Calculated properties

## HfZrO4 (HZO) in Pc, La_Zr, polar orthorhombic phase, Hf and Zr in alternate (001) planes, charge +1, spin 1, about C1 symmetry, nucleus: Hf with 7 O at 2.02 to 2.27 Å, 8.31 Å from the atom with the most spin
DD-PBE0 on HSE06 geometries results
remark: a lower, rearranged state exists; the defect's images may have set the spin's place
Voronoi spin population of the atom: 0.008 electrons

## zinc-blende GaAs in F-43m, Na on Ga's site, charge -1, spin 1/2, about C3v symmetry, nucleus: Ga with 4 As at 2.44 to 2.45 Å, 5.84 Å from the atom with the most spin, mean of 3 alike
DD-PBE0 on HSE06 geometries results
Voronoi spin population of the atom: 0.012 electrons

## monoclinic hafnium oxide, F_O-Nb_Hf associate, charge -1, spin 1/2, on the O site with 3 Hf at a mean 2.08 Å, about C1 symmetry, nucleus: Hf with 6 O at 2.04 to 2.20 Å and 1 F at 2.22 Å, 3.58 Å from the atom with the most spin
PBEsol on HSE06 geometries results
remark: this charge is never the stable one
Voronoi spin population of the atom: 0.002 electrons

## Si (silicon), Ga_Si-Pt_Si associate, charge 0, spin 1/2, about Cs symmetry, nucleus: Si with 4 Si at 2.35 to 2.36 Å, 3.95 Å from the atom with the most spin, mean of 2 alike
DD-PBE0 on HSE06 geometries results
Voronoi spin population of the atom: 0.037 electrons

## A-lanthanum oxide, Fe_La, charge +3, spin 2, about C1 symmetry, nucleus: La with 7 O at 2.31 to 2.71 Å, 6.01 Å from the atom with the most spin
PBEsol on HSE06 geometries results
remark: this charge is never the stable one; a lower, rearranged state exists; not a gapped ground state in this method
Voronoi spin population of the atom: 0.014 electrons

## zinc blende SiGe in F-43m, Y_Si, an ordered alloy, charge 0, spin 1/2, about Cs symmetry, nucleus: Ge with 4 Si at 2.39 to 2.42 Å, 3.19 Å from the atom with the most spin, mean of 2 alike
PBEsol on HSE06 geometries results
remark: sensitive to the k-mesh
Voronoi spin population of the atom: 0.013 electrons

## alpha-alumina, Nb_Al, charge +1, spin 1/2, about C1 symmetry, nucleus: Nb with 6 O at 1.90 to 2.09 Å, part of the defect and with the most spin
r2SCAN on HSE06 geometries results
Voronoi spin population of the atom: 0.759 electrons

## 4H-silicon carbide in P6_3mc, defect pair of a phosphorus atom occupying a carbon lattice site and a vanadium atom occupying a silicon lattice site, 4H polytype, charge 0, spin 1, on the quasi-cubic site of C and the quasi-cubic site of Si, about C3v symmetry, nucleus: V with 4 C at 1.99 to 2.47 Å and 1 P at 2.28 Å, part of the defect and with the most spin
DD-PBE0 on HSE06 geometries results
Voronoi spin population of the atom: 1.694 electrons